First-principles data

DFT (PBEsol) gives a neutral Zn vacancy (site 1 of 3) in Sr2CaZn9 (space group C2/m) (36-atom cell, from the pure elements) an E_f of 1.1 eV.

DFT (PBEsol) predicts that dizirconium carbide (space group C2/m) has a density of states N(E) averaged over approximately EF ± 0.4 eV of 0.563 states/eV per atom.

MACE-MPA-0 (machine-learned potential) gives the Ag_Au defect in CrMn₂AuN (space group P2) (1 out of 6) (remark: doubtful) a ΔE_sub of 0.5 eV.

r2SCAN meta-GGA predicts that the Te_As defect in chalcopyrite BeGeAs₂ (1 out of 20) has a ΔE_sub of 1.3 eV.